Task: estimate the DD-r2SCANH result for Ga2Si2O7 [C2/m] (using the In2Si2O7 cell parameters).
Answer: theoretical energy gap 5.17 eV

Q: What does r²SCAN give for Pt4Ag3 [I4/mmm]?
A: The ΔHf is 0.00 eV per atom.